compound, space group, method, result
SrSi2B2O8, Pnma, HSE06, computed E_g (direct) 7.46 eV
Zn4TeSe3, R3m, HSEsol, computed VBM–CBM gap 1.40 eV
tetragonal AlBS4Zn, I-4, AFQMC on cohesion (with the RPA's size correction), AFQMC cohesive energy 4.23 eV atom⁻¹; relative correlation contribution to the cohesive energy 35 %
hexagonal Al6NdNi4, P-6m2, r2SCAN, shear modulus 66 GPa; Young's modulus 169 GPa